Simulation summary

In at the Σ7 (0001) twist grain boundary in hcp Ru, substituting on the most open Ru site, one solute atom per 1.33 nm² by DFT-r2SCAN (remark: this method missed its lab check) => segregation energy from a substitutional site in bulk Ru (negative if bound) -0.78 eV
Zr at the Ru/TiN coincidence phase boundary, (0001) plane of Ru against the N-terminated (111) plane of TiN, one solute atom per 1.01 nm², matched at 16:13 surface cells, rotated by 13.9°, TiN strained by 0.3% and 0.3% by DFT-PBEsol (remark: not checked against measurements; an idealized interface, with no sites tried inside the TiN) => segregation energy from a substitutional site in bulk Ru (negative if bound) (most stable site) -2.87 eV
Zn at the coincidence boundary between Ru (0001) and trigonal α-quartz SiO2 (0001) terminated by O, substituting for Ru 0.7 Å from the interface plane, one solute atom per 0.82 nm², matched at 13:4 surface cells, rotated by 13.9°, SiO2 strained by -0.9% and -0.9% by DFT-r2SCAN (remark: not checked against measurements; an idealized interface, with no sites tried inside the SiO2; may depend strongly on the coverage) => segregation energy from a substitutional site in bulk Ru (negative if bound) -0.93 eV